Sr3MoN4 (Pbca, no. 61) was studied in HSE, where its net magnetization equals 0.00 μB per atom.
Within r2SCAN+U, NiPt3O6 (Cmmm, no. 65) is found to have a net magnetization of 0.00 μB per atom.
Within HSE, Zn8TeS7 (F-43m, no. 216) is found to have a net magnetization of 0.00 μB per atom.
CaLaHg6 (P-6m2, no. 187) was studied in r²SCAN, where its net magnetization equals 0.00 μB per atom.